Simulation summary

Task: estimate the optB88-vdW//r2SCAN+rVV10 result for the reaction O-H* + Hf(OtBu)4 → O-Hf(OtBu)3* + tBuOH (Hf(OtBu)4 = tetrakis(tert-butoxo)hafnium) at a full inhibitor layer of trimethoxy(propyl)silane (bound by Si(nPr)(OMe)3 + H* → SiC5H13O2* + CH4O; 2.8 per nm²) on amorphous SiO2 surface bearing 4.1 OH groups per nm² (1.45 nm² of surface per supercell) (remark: not checked against measurements; from a constrained structure, not a true saddle; one patch of a glass that a learned potential made; the slab has a lower form).
Answer: transition-state energy (relative to the separated reactants) 3.52 eV and activation barrier (from the adsorbed state) 4.78 eV